Simulation summary

LAK on r²SCAN geometries run on amorphous InGaZnO4, O atom (bonded to 1 In, 1 Ga and 2 Zn; 3.50 Å from the defect) at an O vacancy (charge 0; the missing O was bonded to 1 Ga and 3 Zn; nearest metals Ga at 1.5 Å, Zn at 1.5 Å, Zn at 2.6 Å, Zn at 2.7 Å and Ga at 3.6 Å) (remark: such values missed their lab check; a learned potential made the glass) finished: NQCC C_Q for ¹⁷O = -1.73 MHz